Br1 K3 O1 (P63/mmc, hexagonal) / hybrid DFT (HSE06) / theoretical smallest valence-to-conduction band separation at the same k-point: 1.90 eV
dysprosium gallium sulfide (Dy3GaS6) (Cmc21, orthorhombic) / DFT (r2SCAN) / formation enthalpy: -2.0 eV/atom
Lu2CCl2 (R-3m) / hybrid DFT (HSE06) / theoretical smallest valence-to-conduction band separation at the same k-point: 1.86 eV
KTcO3 (Pm-3m) / DFT (r2SCAN) / density: 5.27 g/cc / cohesive energy of the solid: 4.93 eV/atom / density of states at the Fermi level: 0.46 per eV per atom
NaAsF6 (Cm) / DFT (r2SCAN) / V/N: 15 A^3/atom
Ni2CdIn8 intermetallic (Cmmm, orthorhombic) / DFT (r2SCAN) / width of the energy window where the principal components of Re ε differ in sign: 0.03 eV / chroma C*: 2 / lightness L*: 85 / a*: 1 / b*: 2 / minimum plasma frequency over polarization directions: 2.73 eV
Rb2Pd3Tl4 intermetallic (R-3m, rhombohedral) / DFT (PBEsol) / V/N: 26 A^3/atom
wurtzite zinc telluride (P63mc, hexagonal) / DFT-LDA / net spin moment: 0.0 μ_B/atom
NbOBr3 (niobium oxytribromide) (Ama2, orthorhombic) / r2SCAN+rVV10 / V/N: 28 A^3/atom
rubidium fluoride (RbF3) (R-3m, rhombohedral) / DFT (r2SCAN) / density: 3.59 g/cc / decomposition energy (negative if stable): -18 meV atom⁻¹ / cohesive energy of the solid: 2.41 eV/atom
Br4 I2 Zr3 (Cm, monoclinic) / vdW-DF-cx / V/N: 27 A^3/atom
Li2PdSi (F-43m) / r2SCAN, for the best-conducting or the mean polarisation / lowest plasmon energy (best-conducting or mean polarization): 3.06 eV
platinum zinc germanide (Pt4Zn3Ge5) (P-43m, cubic) / anisotropic Eliashberg theory in r2SCAN / anisotropic Eliashberg Tc (r2SCAN): 3.4 K
Pb2OF2 (P42/mcm) / hybrid DFT (HSE06) / theoretical band-gap energy: 3.8 eV
SrCa2(O2)3 (C2) / DFT (r2SCAN) (remark: without LO-TO splitting) / maximum zone-center phonon frequency (no LO-TO splitting): 897 cm-1
Cu2 Se4 Si1 Sr1 (I222, orthorhombic) / DFT (r2SCAN) / maximum eigenvalue of the hole effective-mass tensor: 0.672 m_e / splitting between the top two valence bands at the VBM: 1.54 eV